Compound  Method  Common logarithm of the specific contact resistance ρc in Ω·cm²
P_Si at the a-Ti₀.₅₀Si₀.₅₀/Si contact (plane 5, site 1, 4 Si neighbours, sample 3)  a tunnelling model on r2SCAN (VASP, relaxed, k points: 4)  -9.55
substitutional Ga on Si site 1 (1 Ge and 3 Si neighbors) in layer 3 of the a-Ti₀.₅₀(Si,Ge)0.50/Si₀.₅Ge₀.₅ interface (sample 13)  a tunnelling model on HSE06 (our DFT code, unrelaxed)  -9.17
B for Si in plane 3 (site 1, with 4 Si as neighbours) at a contact of amorphous Ti0.62(Si,Ge)0.38 on Si0.5Ge0.5, sample 3  a tunnelling model on r2SCAN (VASP, relaxed)  -9.24
Al for Si in plane 2 (site 2, with 2 Ge and 2 Si as neighbours) at a contact of amorphous Ti0.50(Si,Ge)0.50 on Si0.5Ge0.5, sample 5  a tunnelling model on HSE06+SOC  -9.30
antimony dopant replacing germanium at site 3 of atomic plane 4 (coordinated by 3 Ge and 1 Si) at the interface between Si₀.₅Ge₀.₅ and amorphous Ti₀.₅₀(Si,Ge)0.50, sample 9  a tunnelling model on r2SCAN (VASP, relaxed, spin orbit: False)  -9.50
Al_Si at the a-Ti₀.₆₂Si₀.₃₈/Si contact (sample 1, plane 2, site 3, neighbours: 1 Ti, 4 Si)  a tunnelling model on r2SCAN (VASP, relaxed, force limit: 0.01)  -9.12
B for Si in plane 5 (site 1, with 4 Si as neighbours) at a contact of amorphous Ti0.50Si0.50 on Si, sample 23  a tunnelling model on HSE06 (our DFT code, unrelaxed)  -9.42
As_Si at the a-Ti₀.₅₀Si₀.₅₀/Si contact (plane 4, site 4, 4 Si neighbours, sample 9)  a tunnelling model on HSE06+SOC  -9.47
substitutional As on Si site 1 (3 Ge and 1 Si neighbors) in layer 3 of the a-Ti₀.₅₀(Si,Ge)0.50/Si₀.₅Ge₀.₅ interface (sample 7)  a tunnelling model on r2SCAN (VASP, relaxed)  -9.51
P for Si in plane 3 (site 2, with 2 Ge and 2 Si as neighbours) at a contact of amorphous Ti0.50(Si,Ge)0.50 on Si0.5Ge0.5, sample 12  a tunnelling model on r2SCAN (our DFT code, unrelaxed)  -9.46
In for Si in plane 2 (site 1, with 4 Si as neighbours) at a contact of amorphous Ti0.33Si0.67 on Si, sample 1  a tunnelling model on r2SCAN (VASP, relaxed)  -9.09
S for Si in plane 1 (site 1, with 2 Ti, 2 Ge and 1 Si as neighbours) at a contact of amorphous Ti0.50(Si,Ge)0.50 on Si0.5Ge0.5, sample 10  a tunnelling model on r2SCAN (VASP, relaxed)  -9.19
Ga_Si at the a-Ti₀.₅₀Si₀.₅₀/Si contact (plane 3, site 4, 4 Si neighbours, sample 14)  a tunnelling model on HSE06 (our DFT code, unrelaxed)  -8.96
silicon contacted by amorphous Ti₀.₅₀Si₀.₅₀ (wide sample 3) with the Si atom at site 7 of plane 1 (first neighbours: 5 Ti, 2 Si) replaced by S  a tunnelling model on r2SCAN (VASP, unrelaxed)  -9.36
Ga_Si at the a-Zr₀.₅₀Si₀.₅₀/Si contact (plane 3, site 1, 4 Si neighbours, sample 3)  a tunnelling model on HSE06+SOC  -9.04